DFT-PBEsol predicts that a monoclinic trivanadium tetrasulfide(010) slab (C2/m, monoclinic) (t_film = 4.8 Å) (remark: not the ground state) has a surface energy of 1.0 J m⁻². r2SCAN+SOC predicts that neutral V_Te (site 5 of 8) in monoclinic MgCd₅Hg₂Te₈ (Pm, monoclinic) (32-atom supercell) has a D(E) averaged from about 0.4 eV below to about 0.4 eV above EF of 0.132 states/eV per atom.